First-principles data

crystal; functional; remark; calculated gap with tail states [eV]
amorphous Si58Y42 oxynitride with 27% N; HSE06 hybrid DFT; a learned potential made the glass; 4.547
amorphous aluminum yttrium silicon tantalum oxide (Al0.43Y0.27Si0.16Ta0.14O1.72); HSE06 hybrid DFT; a learned potential made the glass; 5.371